Computed values

Crystal	Space group	System	Functional	Calculated band gap E_g [eV]
C14H14N4O4	P-1	at 2 GPa	HSE06+D3	3.08